Calculated properties

Crystal	Space group	System	Method	Remark	Result
hydroxylated α-Al2O3(0001) surface with 15.3 bridging OH groups per nm²	-	band of the C-C stretch of CH bonded to two C (mixed with the Si-C stretch of C bonded to two C and Si; bend of CH bonded to two C; the 3rd highest in wavenumber of 3 such; one mode per cell) at the reacting site after the step O-H* + SiPh(OMe)3 → O-SiPh(OMe)2* + MeOH, cell covering 1.4 square nanometres	DFT-PBEsol	such values missed their lab check in r2SCAN+rVV10; the product may have lower forms	ω_harm 1110 cm-1
CHCHCCCHCHCC* + O* → CCHCCCHCHCC* + OH* step on the (100) surface of Rh	-	-	r²SCAN+rVV10//rev-vdW-DF2	not checked against measurements	reaction energy at infinite separation of the adsorbed species 0.05 eV
rhombohedral lanthanum aluminate	R-3c	chlorine-vacancy pair (ClO–VO), lowest-energy structure on the migration pathway	DFT-PBEsol	rough, as the host's stress is far from linear; the pair may not be bound; a rival form or path lies close; not checked against measurements	lowest diagonal component of the elastic dipole tensor in its principal axes, for charge state +3 and a Fermi level at the valence band edge (positive if it swells the crystal) 16.2 eV; intermediate principal value of the elastic dipole tensor (positive = expansive) for charge state +3, Fermi level at the VBM 17.9 eV; highest elastic dipole principal value for the defect with charge +3, Fermi level at the top of the valence band (expansion positive) 25.3 eV
amorphous In-Ga-O with In:Ga = 2:1	-	O atom (bonded to 4 In at 2.08 to 2.32 Å), defect-free quenched configuration #3	LAK on r²SCAN geometries	such values missed their lab check; a learned potential made the glass	NQCC C_Q for ¹⁷O -0.60 MHz
Ti2AlC	P63/mmc	rhodium diffusing interstitially	DFT (r2SCAN)	not checked against measurements	migration energy in the (001) plane 0.50 eV; Em (3D), upper bound 8.08 eV; solution energy at the highest saddle point, relative to bulk Rh 0.24 eV
exchange reaction NbF5(g) + GeH4(g) → NbHF4(g) + GeH3F(g)	-	-	transition-state theory with Eckart tunneling on PW6B95-D3(BJ)//ωB97X-D3(BJ)	not checked against measurements	log10 of the high-pressure-limit rate constant (cm³ molecule⁻¹ s⁻¹) at 100 °C -27.0; log10 of the high-pressure-limit rate constant (cm³ molecule⁻¹ s⁻¹) at 200 °C -24.0; log10 of the high-pressure-limit rate constant (cm³ molecule⁻¹ s⁻¹) at 300 °C -22.0; log10 of the high-pressure-limit rate constant (cm³ molecule⁻¹ s⁻¹) at 400 °C -20.6
atomic H adsorbed on Co/Si-terminated CoSi(100) precovered with 4.3 PF3 per nm²	-	1.17 nm² of surface per periodic cell	rev-vdW-DF2	-	smallest bond length between H of the adsorbate and Co of the surface 1.50 Å
gallium nitride	-	osmium dopant on a gallium site (OsGa), lowest-energy configuration for each charge state	HSEsol	not checked against measurements	(1+/0) thermodynamic transition level above the valence band edge 2.88 eV; pressure coefficient of ε(+1/0) − EV 0 meV/GPa; d(EC − ET)/dp, +1/0 level 36 meV/GPa
the gas-phase ligand exchange WH2(O)F2 + BH3 → WH3(O)F + BH2F	-	-	r²SCAN-D4//ωB97X-D3(BJ)	not checked against measurements	enthalpy of reaction at 298 K -47.8 kJ/mol
MoP	P-6m2	interstitial F, under 1 bar each of HF and H2, if no compound forms	DFT (r2SCAN)	not checked against measurements	common logarithm of the equilibrium F-to-host atom ratio in solid solution at 100 °C -50.7; common logarithm of the equilibrium F-to-host atom ratio in solid solution at 400 °C -30.4; common logarithm of the equilibrium F-to-host atom ratio in solid solution at 800 °C -21.0
a-In–Ga–Zn–O with cation ratio In:Ga:Zn = 2:1:2	-	Zn atom (neighbours O at 1.85, 1.92 and 1.96 Å; nearest metal Zn at 2.73 Å; 2.33 Å from the defect) at an O vacancy holding one H (charge 0; as H on metal; the missing O was bonded to 1 In and 3 Zn; nearest metals Zn at 1.8 Å, Zn at 2.3 Å, Zn at 2.3 Å, In at 3.1 Å and Zn at 3.6 Å)	HSE06 on r²SCAN geometries	a learned potential made the glass; this form is never the stable one in HSE06	s-orbital spin population in the atom's PAW sphere 0.009 electrons; p contribution to the atom's net spin in its projector augmented-wave (PAW) sphere 0.018 electrons; l = 2 spin population in the atom's PAW augmentation sphere 0.012 electrons
IGZO	P2/m	gallium-zinc pair (GaZn–ZnGa), ordered-cation model, N↑ − N↓ equivalent to 1 μB at q = +1 and 0 μB at q = 0, q = +1 not in its lowest-energy configuration but a metastable one	hybrid DFT (HSE06)	such energies were too low in their lab check	photon energy of vertical emission on electron capture at charge +1, if radiative 1.80 eV; vertical photoionisation energy for hole release from charge state +1 1.22 eV
hydroxylated α-cristobalite SiO2(101) (single silanols, 4.9 OH/nm²)	-	band of the antisymmetric C-H stretch of CH3 bonded to N (the lower in wavenumber of 2 such; 4 modes per cell) at the reacting site after the step O-SiMe3* + SiH(NMe2)3 → O-SiH(NMe2)2* + SiMe3(NMe2) (earlier: SiMe3(NMe2) binds at O-H and loses NMe2 as HNMe2), cell covering 1.6 square nanometres	rev-vdW-DF2	the product may have lower forms	mean bond distance of the stretching bonds 1.107 Å
the reaction Ru(CH2CHCHCH2)(PhEt)* → Ru(PhEt)* + CH2CHCHCH2* on Ru(0001) precovered with 7.5 CO per nm²	-	1.59 nm² cell, PhEt: ethylbenzene	rev-vdW-DF2	this method missed its lab check on clean surfaces' barriers; an adsorbate's ring lies on the surface, and has nearly left its metal; an adsorbed state may be short-lived; a lower path may have been missed; only an estimate, as no saddle converged	energy barrier for the surface reaction from the adsorbed initial state 1.90 eV
thermal ALD of Cu on Cu(111) from [Cu(Me-amd)]2, then CH3CH2I, then H2	-	doses: 10 Pa for 2 s then 100 Pa for 10 s then 100 Pa for 10 s, with 5 s purges, Me-amd: N,N'-dimethylacetamidinate	a mean-field microkinetic model on RPBE//rev-vdW-DF2 (worse than guessing on published processes)	this model missed its lab check; the precursor already loosens a ligand as it lands; the model has no sink for the precursor's carbon, so any that stays limits growth; no growth of Cu; that may be false, as this functional puts deposition too far uphill	net growth per cycle of copper at a deposition temperature of 100 °C 0.00 atoms/nm²; net growth per cycle of copper at a deposition temperature of 200 °C 0.00 atoms/nm²; net growth per cycle of copper at a deposition temperature of 300 °C -0.039 atoms/nm²
amorphous In-Ga-O with In:Ga = 1:5	-	Ga atom (bonded to 4 O; 3.24 Å from the defect) at an O vacancy with two H 4.0 and 5.8 Å away (charge +2; as one H on metal and a hydroxyl; the missing O was bonded to 3 Ga; the metals nearest to the vacant site are Ga at 2.1 Å, Ga at 2.2 Å, Ga at 2.6 Å, Ga at 2.8 Å and Ga at 3.0 Å)	LAK on r²SCAN geometries	such values missed their lab check; a learned potential made the glass; includes a lasting rearrangement of the glass	⁷¹Ga quadrupole coupling C_Q (eQV_zz/h) -13.4 MHz